Computed values

tetragonal CuLaY2 [P4mm] | hybrid DFT (HSE06) | density of states within about 0.2 eV of the Fermi level: 1.178 states/eV per atom | mean Fermi velocity: 2.697 10⁵ m/s
tetragonal FSSc [P4/nmm], on the lattice of YSF | GAM | lowest optical phonon at the zone centre (negative if imaginary): -77.15 cm⁻¹
trigonal As2BiY3 [P-3m1], +1.6% biaxial strain in the (0001) plane | r2SCAN+D3(BJ)-ATM | volume: 27 Å³ per atom
Ga2AlP2As [I-4m2], at 4 GPa | DFT (r2SCAN) | volume: 20 Å³ per atom